Relaxed structures from a DFT study of interstitial Cu at the I2 stacking fault on (0001) in CdSe (P63mc)

They can include metastable forms, forms that only their symmetry keeps from distorting, and reference structures, such as a clean host or a free molecule. Many lattices were held, and may come from another functional. Learned potentials proposed many of the starting structures, and made any amorphous part.

A periodic cell with the fault and a point defect at one site (96 Cd, 1 Cu and 96 Se atoms, charge +1), relaxed in r2SCAN:
193
Lattice="13.0401 -7.5287 0 0 15.0574 0 -2.1733 -1.2548 28.355" pbc="T T T"
Cd 6.52 -3.757 0.001
Cd 0.004 0.004 0.014
Cd 4.348 0.006 0.015
Cd 2.178 3.765 0.014
Cd 6.524 3.768 0.002
Cd 0.005 7.527 0.001
Se 10.846 3.746 2.644
Se 8.667 7.521 2.644
Se 6.503 -3.763 2.671
Se 10.871 -3.751 2.659
Se -0.016 -0.009 2.685
Se 4.329 -0.001 2.686
Se 8.674 -0.008 2.664
Se 2.163 3.75 2.685
Se 6.509 3.758 2.672
Se -0.008 7.514 2.671
Se 4.33 7.517 2.663
Se 2.187 11.29 2.659
Cd 10.831 -6.267 3.491
Cd 8.686 -2.52 3.527
Cd 6.507 1.25 3.541
Cd 10.853 1.24 3.522
Cd 4.335 5.011 3.54
Cd 8.687 5.016 3.522
Cd 2.16 8.782 3.527
Cd 6.5 8.78 3.522
Cd -0.012 12.514 3.491
Cd 4.341 -2.503 3.57
Cd 2.157 1.246 3.562
Cd 0.002 5.012 3.57
Se 10.8 -6.255 6.161
Se 4.34 -2.48 6.249
Se 8.684 -2.525 6.202
Se 10.852 1.224 6.195
Se 6.505 1.256 6.221
Se 0.022 4.999 6.249
Se 4.34 5.005 6.22
Se 8.696 5.02 6.197
Se 2.156 8.783 6.202
Se 6.486 8.786 6.195
Se -0.016 12.48 6.162
Se 2.132 1.231 6.251
Cd -0.092 -0.054 6.908
Cd 6.511 -3.771 7.082
Cd 10.862 -3.763 7.078
Cd 4.339 0.03 7.116
Cd 8.677 -0.019 7.064
Cd 2.196 3.742 7.116
Cd 10.847 3.729 7.069
Cd 6.53 3.77 7.067
Cd -0.009 7.524 7.081
Cd 4.322 7.524 7.064
Cd 8.654 7.529 7.068
Cd 2.173 11.287 7.078
Se -0.414 -0.24 9.588
Se 8.66 -0.045 9.74
Se 10.805 3.675 9.738
Se 6.522 3.764 9.748
Se 4.292 7.52 9.74
Se 8.585 7.519 9.738
Se 10.893 -3.763 9.752
Se 6.496 -3.749 9.754
Se 4.256 0.107 9.837
Se 2.221 3.631 9.836
Se 0.001 7.499 9.754
Se 2.189 11.315 9.752
Cd 1.638 0.946 10.367
Cd 8.694 -2.547 10.644
Cd 10.841 1.178 10.643
Cd 8.703 5.024 10.644
Cd 2.142 8.802 10.643
Cd 6.44 8.798 10.643
Cd 10.691 -6.238 10.662
Cd 4.352 -2.474 10.667
Cd 6.586 1.278 10.669
Cd 0.033 5.005 10.667
Cd 4.4 5.063 10.669
Cd -0.056 12.376 10.662
Cu 3.68 2.125 11.263
Se 2.238 1.292 13.133
Se 10.914 -6.258 13.298
Se 4.4 -2.497 13.311
Se 8.737 -2.506 13.3
Se 6.562 1.262 13.321
Se 10.899 1.269 13.3
Se 8.72 5.034 13.299
Se 0.037 5.058 13.311
Se 4.374 5.05 13.321
Se 2.198 8.819 13.3
Se 6.549 8.803 13.3
Se 0.038 12.581 13.298
Cd 2.238 -1.226 14.149
Cd 0.058 2.549 14.149
Cd 8.731 -5.012 14.201
Cd 6.576 -1.26 14.209
Cd 10.89 -1.23 14.207
Cd 4.416 2.549 14.221
Cd 8.744 2.533 14.207
Cd 2.197 6.324 14.208
Cd 6.566 6.305 14.207
Cd 10.891 6.287 14.189
Cd 4.38 10.045 14.207
Cd 0.026 10.067 14.202
Se 2.197 -1.223 16.802
Se 0.039 2.513 16.802
Se 4.361 2.517 16.847
Se 10.888 6.286 16.841
Se 8.721 -5.013 16.85
Se 6.555 -1.242 16.855
Se 10.898 -1.243 16.855
Se 8.716 2.521 16.856
Se 2.202 6.298 16.855
Se 6.542 6.288 16.855
Se 0.02 10.059 16.85
Se 4.373 10.059 16.855
Cd 6.553 -3.753 17.746
Cd 10.906 -3.763 17.717
Cd 0.022 0.013 17.723
Cd 4.372 -0.002 17.733
Cd 2.185 3.787 17.732
Cd 6.543 3.778 17.742
Cd 10.887 3.783 17.748
Cd 8.719 7.537 17.747
Cd 0.027 7.551 17.745
Cd 2.195 11.326 17.717
Cd 8.727 0.012 17.752
Cd 4.374 7.552 17.752
Se 6.547 -3.751 20.399
Se 10.897 -3.757 20.377
Se 0.024 0.014 20.379
Se 4.369 0.013 20.386
Se 8.718 0.013 20.404
Se 2.195 3.778 20.386
Se 6.541 3.777 20.396
Se 10.888 3.781 20.401
Se 0.025 7.546 20.399
Se 4.37 7.544 20.404
Se 8.718 7.54 20.401
Se 2.194 11.316 20.377
Cd 8.724 -5.005 21.277
Cd 10.894 -1.25 21.269
Cd 2.194 -1.238 21.276
Cd 6.541 -1.241 21.279
Cd 0.025 2.519 21.276
Cd 4.366 2.521 21.274
Cd 8.716 2.524 21.285
Cd 2.195 6.285 21.279
Cd 6.544 6.287 21.284
Cd 10.895 6.291 21.282
Cd 0.027 10.059 21.277
Cd 4.364 10.06 21.269
Se 8.712 -5.008 23.937
Se 2.186 -1.241 23.935
Se 6.531 -1.243 23.938
Se 10.885 -1.249 23.929
Se 0.018 2.514 23.935
Se 4.358 2.517 23.933
Se 8.712 2.519 23.943
Se 2.188 6.279 23.937
Se 6.537 6.287 23.943
Se 10.886 6.286 23.941
Se 0.018 10.05 23.937
Se 4.36 10.052 23.929
Cd 6.535 -3.755 24.81
Cd 10.888 -3.756 24.813
Cd 0.016 0.01 24.829
Cd 4.358 0.011 24.821
Cd 8.711 0.004 24.807
Cd 2.187 3.77 24.821
Cd 6.532 3.772 24.806
Cd 10.886 3.777 24.82
Cd 0.015 7.538 24.809
Cd 4.358 7.543 24.807
Cd 8.713 7.54 24.82
Cd 2.191 11.308 24.813
Se 6.522 -3.764 27.476
Se 10.881 -3.763 27.477
Se 0.003 0.003 27.493
Se 4.346 0.004 27.486
Se 8.699 -0.008 27.473
Se 2.175 3.764 27.485
Se 6.519 3.765 27.47
Se 10.873 3.77 27.486
Se 0.001 7.532 27.475
Se 4.342 7.539 27.473
Se 8.7 7.534 27.486
Se 2.181 11.306 27.478
Cd 8.702 -5.008 28.343
Cd 6.521 -1.254 28.348
Cd 8.694 2.506 28.329
Cd 2.173 6.276 28.347
Cd 6.515 6.278 28.329
Cd 0.013 10.042 28.343

A periodic cell with the fault and a point defect at one site (96 Cd, 1 Cu and 96 Se atoms, charge +1), relaxed in r2SCAN:
193
Lattice="13.0401 -7.5287 0 0 15.0574 0 -2.1733 -1.2548 28.355" pbc="T T T"
Cd 10.866 -3.776 0.012
Cd 4.343 -0.01 0.017
Cd 8.693 -0.01 0.002
Cd 2.171 3.754 0.016
Cd 6.519 3.755 0.015
Cd 10.868 3.755 0.006
Cd -0.002 7.518 0.005
Cd 4.345 7.521 0.001
Cd 8.693 7.521 0.005
Cd 13.036 7.518 0.008
Cd 2.17 11.285 0.012
Cd 6.518 11.283 0.005
Se 6.517 -3.773 2.666
Se 10.869 -3.778 2.673
Se 0.002 -0.01 2.671
Se 4.343 -0.01 2.678
Se 8.691 -0.009 2.664
Se 2.173 3.749 2.677
Se 6.517 3.751 2.676
Se 10.87 3.755 2.667
Se 0 7.513 2.667
Se 4.347 7.514 2.664
Se 8.697 7.52 2.667
Se 2.173 11.285 2.673
Cd 10.87 -6.289 3.548
Cd 4.347 -2.52 3.549
Cd 8.693 -2.521 3.532
Cd 6.518 1.239 3.548
Cd 10.866 1.242 3.531
Cd 0.002 5.006 3.549
Cd 4.343 5.007 3.548
Cd 8.693 5.007 3.533
Cd 2.173 8.771 3.532
Cd 6.519 8.771 3.531
Cd 0 12.539 3.549
Cd 2.171 1.241 3.559
Se 10.877 -6.287 6.216
Se 4.351 -2.512 6.217
Se 8.698 -2.519 6.199
Se 2.177 1.246 6.229
Se 6.518 1.241 6.216
Se 10.871 1.246 6.198
Se 0.01 5.006 6.217
Se 4.344 5.007 6.215
Se 8.697 5.01 6.2
Se 2.177 8.774 6.199
Se 6.524 8.774 6.198
Se 0.004 12.546 6.216
Cd 6.526 -3.776 7.067
Cd 10.868 -3.773 7.068
Cd 0.007 -0.008 7.103
Cd 4.348 -0.008 7.103
Cd 8.7 -0.011 7.066
Cd 2.178 3.752 7.104
Cd 6.526 3.756 7.067
Cd 10.869 3.754 7.067
Cd 0.003 7.522 7.066
Cd 4.351 7.522 7.067
Cd 8.695 7.519 7.067
Cd 2.177 11.281 7.068
Se 6.528 -3.766 9.738
Se 10.868 -3.763 9.74
Se 8.701 -0.002 9.737
Se 6.527 3.766 9.74
Se 10.866 3.762 9.738
Se 0.004 7.534 9.737
Se 4.35 7.533 9.738
Se 8.693 7.526 9.738
Se 2.178 11.29 9.741
Se 0.001 -0.002 9.781
Se 4.348 0.001 9.782
Se 2.176 3.762 9.782
Cd 10.853 -6.267 10.604
Cd 4.353 -2.526 10.603
Cd 8.696 -2.508 10.608
Cd 2.173 1.253 10.609
Cd 6.54 1.261 10.602
Cd 10.87 1.255 10.607
Cd -0.009 5.031 10.603
Cd 4.363 5.029 10.602
Cd 8.699 5.02 10.609
Cd 2.177 8.781 10.608
Cd 6.523 8.784 10.606
Cd 0.001 12.529 10.605
Se 10.847 -6.272 13.277
Se 4.37 -2.514 13.277
Se 8.698 -2.499 13.279
Se 6.55 1.255 13.275
Se 10.871 1.266 13.278
Se 8.696 5.029 13.28
Se -0.001 5.056 13.276
Se 4.356 5.055 13.275
Se 2.177 8.794 13.279
Se 6.524 8.794 13.277
Se -0.014 12.544 13.279
Se 2.179 1.269 13.386
Cd 2.179 -1.33 14.118
Cd -0.076 2.568 14.116
Cd 4.432 2.566 14.113
Cd 8.682 -5 14.159
Cd 6.53 -1.247 14.16
Cd 10.856 -1.235 14.16
Cd 8.713 2.527 14.161
Cd 2.178 6.291 14.16
Cd 6.538 6.295 14.161
Cd 10.864 6.281 14.16
Cd 0.004 10.033 14.159
Cd 4.351 10.033 14.158
Cu 2.115 1.234 15.961
Se 8.707 -5.031 16.825
Se 6.55 -1.261 16.824
Se 10.893 -1.253 16.826
Se 2.176 -1.172 16.821
Se 0.06 2.492 16.82
Se 4.27 2.476 16.81
Se 8.67 2.501 16.826
Se 2.174 6.319 16.823
Se 6.492 6.273 16.826
Se 10.839 6.269 16.823
Se -0.012 10.072 16.825
Se 4.352 10.075 16.824
Cd 6.544 -3.765 17.733
Cd 10.835 -3.741 17.739
Cd 8.718 -0.005 17.732
Cd 6.519 3.775 17.723
Cd 10.836 3.764 17.732
Cd 8.667 7.519 17.732
Cd 0.002 7.566 17.734
Cd 4.346 7.568 17.731
Cd 2.169 11.273 17.736
Cd -0.081 -0.032 17.792
Cd 4.43 -0.035 17.794
Cd 2.174 3.872 17.795
Se 6.523 -3.756 20.387
Se 10.874 -3.761 20.383
Se -0.009 0.005 20.421
Se 4.353 0.006 20.422
Se 8.695 0.004 20.386
Se 2.173 3.78 20.423
Se 6.506 3.768 20.372
Se 10.857 3.773 20.385
Se 0 7.544 20.387
Se 4.34 7.545 20.385
Se 8.686 7.533 20.385
Se 2.17 11.314 20.381
Cd 8.693 -5.015 21.277
Cd 6.536 -1.255 21.3
Cd 2.172 -1.247 21.3
Cd 10.87 -1.244 21.28
Cd -0.004 2.52 21.301
Cd 4.35 2.521 21.302
Cd 8.685 2.515 21.273
Cd 2.171 6.302 21.298
Cd 6.51 6.282 21.272
Cd 10.846 6.274 21.296
Cd -0.007 10.054 21.277
Cd 4.346 10.054 21.278
Se 8.689 -5.021 23.931
Se 2.166 -1.256 23.949
Se 6.515 -1.258 23.949
Se 10.862 -1.259 23.934
Se -0.007 2.508 23.949
Se 8.683 2.509 23.928
Se 2.166 6.275 23.948
Se 6.512 6.27 23.928
Se 10.858 6.271 23.946
Se -0.006 10.04 23.931
Se 4.339 10.04 23.932
Se 4.34 2.508 23.95
Cd 6.515 -3.771 24.825
Cd 10.856 -3.765 24.831
Cd -0.01 -0.003 24.835
Cd 4.341 -0.003 24.834
Cd 8.692 0.001 24.822
Cd 2.166 3.764 24.834
Cd 6.517 3.765 24.83
Cd 10.858 3.758 24.821
Cd -0.01 7.532 24.825
Cd 4.344 7.531 24.82
Cd 8.681 7.528 24.821
Cd 2.165 11.289 24.831
Se 6.52 -3.776 27.482
Se 10.865 -3.775 27.487
Se -0.003 -0.009 27.491
Se 4.342 -0.009 27.49
Se 8.693 -0.008 27.48
Se 2.17 3.753 27.49
Se 6.519 3.756 27.486
Se 10.866 3.755 27.479
Se -0.003 7.523 27.482
Se 4.347 7.52 27.478
Se 8.692 7.52 27.479
Se 2.17 11.285 27.486

A periodic cell with the fault and a point defect at one site (96 Cd, 1 Cu and 96 Se atoms, charge +1), relaxed in r2SCAN:
193
Lattice="13.0401 -7.5287 0 0 15.0574 0 -2.1733 -1.2548 28.355" pbc="T T T"
Cd 0.017 0.009 0.011
Se 6.54 -3.759 2.647
Se 10.872 -3.763 2.65
Se 8.723 0.006 2.645
Se 6.541 3.777 2.644
Se 0.015 7.544 2.646
Se 4.366 7.551 2.645
Se 2.178 11.297 2.649
Se 0.023 0.013 2.691
Se 4.388 -0.005 2.671
Se 2.189 3.803 2.67
Se 10.884 3.778 2.653
Se 8.713 7.537 2.652
Cd 2.219 1.281 3.423
Cd 10.874 -6.263 3.537
Cd 4.358 -2.531 3.509
Cd 8.705 -2.499 3.521
Cd 6.565 1.273 3.508
Cd 10.886 1.27 3.523
Cd -0.013 5.04 3.508
Cd 4.385 5.049 3.508
Cd 8.713 5.03 3.524
Cd 2.189 8.789 3.521
Cd 6.543 8.792 3.523
Cd 0.014 12.548 3.538
Se 10.868 -6.285 6.208
Se 4.339 -2.577 6.187
Se 8.69 -2.503 6.191
Se 2.17 1.256 6.216
Se 6.564 1.266 6.182
Se 10.872 1.269 6.194
Se -0.064 5.048 6.185
Se 8.694 5.02 6.193
Se 4.377 5.053 6.182
Se 2.177 8.779 6.191
Se 6.534 8.782 6.194
Se -0.009 12.556 6.208
Cd 4.461 -0.096 6.959
Cd 2.145 3.913 6.959
Cd 6.545 -3.779 7.085
Cd 10.832 -3.786 7.087
Cd -0.027 -0.014 7.118
Cd 8.726 -0.005 7.089
Cd 6.529 3.771 7.08
Cd 10.857 3.77 7.09
Cd 8.692 7.518 7.09
Cd -0.001 7.559 7.085
Cd 4.358 7.561 7.089
Cd 2.136 11.275 7.088
Cu 2.948 1.698 8.452
Se 10.831 -3.795 9.747
Se 6.486 -3.746 9.747
Se 8.67 -0.014 9.75
Se 4.292 0.08 9.726
Se 2.214 3.677 9.725
Se 6.528 3.769 9.737
Se 0 7.49 9.747
Se 4.323 7.514 9.75
Se 2.13 11.277 9.748
Se -0.054 -0.032 9.79
Se 10.843 3.733 9.753
Se 8.655 7.523 9.753
Cd 4.29 -2.525 10.604
Cd 10.858 1.22 10.635
Cd 6.528 1.281 10.641
Cd -0.042 4.977 10.604
Cd 4.373 5.011 10.64
Cd 6.486 8.793 10.635
Cd 10.807 -6.29 10.669
Cd 8.669 -2.516 10.651
Cd 8.697 5.021 10.652
Cd 2.156 8.766 10.652
Cd -0.044 12.504 10.67
Cd 2.011 1.162 10.919
Se 10.845 -6.286 13.319
Se 4.332 -2.49 13.261
Se 8.686 -2.523 13.301
Se 6.515 1.245 13.291
Se 10.861 1.235 13.29
Se 0.01 4.996 13.261
Se 4.336 5.017 13.29
Se 8.681 5.01 13.304
Se 2.159 8.782 13.302
Se 6.501 8.787 13.29
Se -0.021 12.534 13.32
Se 2.163 1.249 13.477
Cd 8.669 -5.028 14.201
Cd 2.157 -1.317 14.24
Cd 6.514 -1.265 14.184
Cd 10.873 -1.277 14.168
Cd -0.062 2.525 14.241
Cd 4.392 2.535 14.224
Cd 8.694 2.496 14.182
Cd 2.162 6.271 14.184
Cd 6.51 6.278 14.18
Cd 10.846 6.261 14.213
Cd -0.019 10.02 14.201
Cd 4.332 10.054 14.168
Se 6.511 -1.259 16.836
Se 10.866 -1.267 16.826
Se 8.689 2.505 16.837
Se 2.165 6.268 16.836
Se 6.514 6.272 16.835
Se 4.336 10.043 16.825
Se 8.682 -5.023 16.853
Se 2.166 -1.27 16.882
Se -0.016 2.511 16.883
Se 4.348 2.51 16.87
Se 10.857 6.268 16.862
Se -0.009 10.029 16.853
Cd 6.507 -3.768 17.73
Cd 4.346 -0.006 17.743
Cd 8.694 -0.007 17.712
Cd 2.168 3.766 17.744
Cd 6.526 3.768 17.741
Cd 10.859 3.755 17.74
Cd -0.01 7.518 17.731
Cd 4.341 7.532 17.711
Cd 8.681 7.526 17.74
Cd 10.845 -3.762 17.754
Cd -0.012 -0.007 17.751
Cd 2.165 11.272 17.754
Se 6.521 -3.761 20.388
Se 10.868 -3.76 20.407
Se 0.004 0.003 20.407
Se 4.35 0.002 20.4
Se 8.699 0.003 20.374
Se 2.176 3.767 20.4
Se 6.528 3.77 20.396
Se 10.872 3.77 20.397
Se 0.002 7.531 20.388
Se 4.351 7.533 20.373
Se 8.699 7.532 20.396
Se 2.176 11.294 20.407
Cd 8.691 -5.016 21.274
Cd 2.177 -1.252 21.283
Cd 6.53 -1.25 21.263
Cd 10.867 -1.247 21.27
Cd 0.003 2.513 21.283
Cd 4.353 2.515 21.269
Cd 8.701 2.508 21.265
Cd 2.181 6.282 21.263
Cd 6.521 6.283 21.265
Cd 10.87 6.278 21.282
Cd 0.001 10.038 21.275
Cd 4.353 10.036 21.269
Se 8.705 -5.015 23.936
Se 2.182 -1.246 23.944
Se 6.534 -1.247 23.925
Se 10.878 -1.248 23.93
Se 0.012 2.512 23.945
Se 4.359 2.516 23.931
Se 8.708 2.517 23.927
Se 2.187 6.282 23.925
Se 6.534 6.282 23.927
Se 10.883 6.283 23.943
Se 0.01 10.046 23.936
Se 4.359 10.044 23.93
Cd 6.532 -3.756 24.797
Cd 10.878 -3.757 24.804
Cd 0.012 0.006 24.831
Cd 4.362 0.006 24.801
Cd 8.706 0.009 24.799
Cd 2.187 3.774 24.8
Cd 6.534 3.772 24.795
Cd 10.877 3.773 24.81
Cd 0.014 7.534 24.797
Cd 4.361 7.534 24.799
Cd 8.706 7.533 24.81
Cd 2.187 11.298 24.804
Se 6.537 -3.755 27.464
Se 10.882 -3.755 27.473
Se 0.019 0.01 27.501
Se 4.367 0.008 27.47
Se 8.712 0.013 27.465
Se 2.192 3.776 27.469
Se 6.54 3.775 27.463
Se 10.883 3.781 27.478
Se 0.018 7.537 27.464
Se 4.368 7.537 27.465
Se 8.717 7.533 27.478
Se 2.19 11.301 27.473
Cd 4.367 -5.012 28.331
Cd 8.706 -5.012 28.332
Cd 2.201 -1.25 28.342
Cd 6.543 -1.246 28.33
Cd 0.019 2.53 28.342
Cd 4.368 2.521 28.327
Cd 8.71 2.521 28.337
Cd -2.157 6.286 28.331
Cd 2.193 6.288 28.33
Cd 6.539 6.282 28.337
Cd 0.013 10.045 28.332

A periodic cell with the fault and a point defect at one site (96 Cd, 1 Cu and 96 Se atoms, charge +1), relaxed in r2SCAN:
193
Lattice="13.0401 -7.5287 0 0 15.0574 0 -2.1733 -1.2548 28.355" pbc="T T T"
Cd 10.85 -3.775 0.03
Cd 4.352 -0.009 0.027
Cd 8.694 -0.002 0.018
Cd 2.173 3.763 0.016
Cd 6.53 3.762 0.029
Cd 10.869 3.772 0.006
Cd -0.002 7.546 0.03
Cd 4.35 7.539 0.031
Cd 13.032 7.518 0.031
Cd 6.515 11.285 0.004
Se 6.522 -3.781 2.663
Se 10.866 -3.783 2.684
Se -0.002 -0.016 2.683
Se 4.348 -0.015 2.681
Se 8.697 -0.016 2.674
Se 2.175 3.749 2.675
Se 6.525 3.751 2.682
Se 10.87 3.753 2.665
Se 0.003 7.519 2.684
Se 4.349 7.518 2.683
Se 8.696 7.517 2.657
Se 2.173 11.281 2.657
Cd 4.347 -2.53 3.541
Cd 8.7 5.012 3.547
Cd 6.529 8.77 3.55
Cd 10.862 -6.293 3.56
Cd 8.691 -2.526 3.553
Cd 2.173 1.24 3.556
Cd 6.525 1.238 3.551
Cd 10.867 1.246 3.55
Cd 0.001 5.004 3.551
Cd 4.347 5.004 3.553
Cd 2.176 8.778 3.554
Cd 0.003 12.529 3.552
Se 10.877 -6.291 6.221
Se 4.357 -2.529 6.203
Se 8.706 -2.529 6.214
Se 2.181 1.24 6.219
Se 6.531 1.238 6.211
Se 10.879 1.239 6.211
Se 0.01 5.001 6.215
Se 4.352 5.002 6.214
Se 8.705 5.007 6.21
Se 2.182 8.768 6.215
Se 6.536 8.764 6.211
Se 0.009 12.533 6.213
Cd 6.53 -3.783 7.076
Cd 10.88 -3.782 7.094
Cd 0.01 -0.017 7.092
Cd 4.357 -0.02 7.075
Cd 8.705 -0.018 7.076
Cd 2.181 3.748 7.095
Cd 10.876 3.747 7.081
Cd 6.531 3.75 7.074
Cd 0.01 7.509 7.086
Cd 4.359 7.514 7.078
Cd 8.706 7.512 7.096
Cd 2.184 11.278 7.08
Se 6.533 -3.779 9.742
Se 4.362 -0.015 9.743
Se 8.708 -0.014 9.742
Se 10.877 3.748 9.747
Se 6.53 3.752 9.741
Se 4.362 7.519 9.746
Se 2.184 11.283 9.745
Se 10.882 -3.779 9.763
Se 0.011 -0.01 9.761
Se 2.182 3.752 9.763
Se 0.014 7.51 9.754
Se 8.711 7.517 9.762
Cd 10.88 -6.285 10.635
Cd 4.361 -2.525 10.605
Cd 8.703 -2.521 10.607
Cd 2.193 1.237 10.609
Cd 6.536 1.242 10.603
Cd 10.88 1.239 10.612
Cd 0.011 5.007 10.634
Cd 4.361 5.011 10.608
Cd 8.703 5.001 10.609
Cd 2.188 8.773 10.606
Cd 6.533 8.773 10.615
Cd 0.009 12.532 10.609
Se 10.881 -6.281 13.315
Se 4.368 -2.524 13.274
Se 8.702 -2.513 13.278
Se 2.221 1.229 13.289
Se 6.545 1.245 13.271
Se 10.883 1.239 13.282
Se 0.014 5.012 13.315
Se 4.362 5.02 13.28
Se 8.699 5.005 13.278
Se 2.189 8.787 13.276
Se 6.543 8.78 13.285
Se 0.008 12.537 13.281
Cd 2.193 -1.291 14.139
Cd 0.048 2.484 14.068
Cd 4.391 2.514 14.137
Cd 2.197 6.284 14.14
Cd 10.871 6.25 14.141
Cd 0.011 10.026 14.15
Cd 8.701 -5.01 14.164
Cd 6.53 -1.259 14.15
Cd 10.863 -1.263 14.162
Cd 8.714 2.498 14.152
Cd 6.537 6.273 14.151
Cd 4.367 10.028 14.152
Se 8.7 -5 16.834
Se 2.202 -1.277 16.811
Se 10.859 -1.258 16.832
Se 6.519 -1.247 16.817
Se 4.39 2.509 16.81
Se 8.7 2.502 16.821
Se 2.172 6.346 16.816
Se 6.521 6.277 16.82
Se 10.811 6.25 16.818
Se 0.005 10.046 16.819
Se 4.362 10.048 16.821
Se 0.011 2.513 16.859
Cd -0.025 -0.14 17.609
Cd 2.294 3.871 17.609
Cd 6.523 -3.746 17.716
Cd 10.849 -3.745 17.745
Cd 4.356 0.004 17.71
Cd 8.684 0 17.715
Cd 10.868 3.738 17.715
Cd 6.554 3.777 17.716
Cd -0.034 7.549 17.714
Cd 4.375 7.553 17.715
Cd 8.665 7.558 17.715
Cd 2.185 11.271 17.716
Cu 0.763 2.088 19.119
Se 6.484 -3.746 20.379
Se 10.818 -3.726 20.417
Se 4.352 0.008 20.369
Se 8.669 0.037 20.378
Se 0.04 0.097 20.368
Se 2.121 3.7 20.371
Se 6.497 3.787 20.377
Se 10.869 3.807 20.376
Se 4.321 7.523 20.377
Se -0.043 7.55 20.375
Se 8.663 7.57 20.376
Se 2.151 11.32 20.377
Cd 2.123 6.307 21.236
Cd 10.826 6.319 21.236
Cd 8.636 -4.989 21.299
Cd 2.2 -1.238 21.282
Cd 6.52 -1.244 21.287
Cd 10.821 -1.205 21.298
Cd 4.358 2.494 21.283
Cd 8.684 2.55 21.261
Cd 6.504 6.288 21.281
Cd 4.315 10.044 21.263
Cd -0.011 10.061 21.28
Cd -0.166 2.617 21.573
Se 8.679 -5.009 23.949
Se 2.173 -1.246 23.933
Se 6.515 -1.245 23.941
Se 10.856 -1.238 23.949
Se 4.344 2.515 23.933
Se 8.689 2.524 23.919
Se 2.164 6.271 23.894
Se 6.52 6.285 23.933
Se 10.871 6.293 23.894
Se -0.004 10.043 23.933
Se 4.338 10.044 23.92
Se -0.016 2.525 24.126
Cd 6.5 -3.756 24.833
Cd 4.345 0.007 24.84
Cd 8.681 0.023 24.832
Cd 6.522 3.774 24.819
Cd 10.861 3.781 24.802
Cd 0.003 7.533 24.826
Cd 4.335 7.535 24.802
Cd 8.697 7.533 24.825
Cd 2.17 11.296 24.819
Cd 10.799 -3.719 24.891
Cd -0.003 -0.049 24.866
Cd 2.219 3.802 24.865
Se 6.515 -3.766 27.486
Se 10.853 -3.757 27.531
Se -0.002 -0.011 27.511
Se 4.345 0 27.492
Se 8.691 0.004 27.486
Se 2.181 3.77 27.511
Se 6.518 3.763 27.475
Se 10.865 3.77 27.461
Se 0.003 7.524 27.48
Se 4.341 7.525 27.461
Se 8.698 7.525 27.479
Se 2.172 11.293 27.475
Cd 6.515 6.275 28.35
Cd -0.005 10.04 28.351
